Q: What does HSE06 give for monoclinic YPm2Na3Se6 in No. 12 (remark: 4f levels left out)?
A: The calculated least direct gap is 3.00 eV.

Q: What does r²SCAN give for cubic InCa3N in No. 221?
A: The nearest neighbours (Ca–N) is 2.46 Å and the nearest neighbours (Ca–In) is 3.48 Å.

Q: What does r²SCAN give for cubic MnFr3H6 in No. 225?
A: The site moments (Mn) is 3.00 μB.

Q: What does r²SCAN give for triclinic BaGaB4O8(OH)·H2O in No. 2?
A: The mean Bader basin volume (Ba) is 23.9 Å³, the mean Bader basin volume (Ga) is 7.9 Å³, the mean Bader basin volume (H) is 2.1 Å³, the mean Bader basin volume (B) is 1.5 Å³ and the mean Bader basin volume (O) is 15.9 Å³.